SrPt3As (P4mm) by r²SCAN -> V/N 19.4 Å³/atom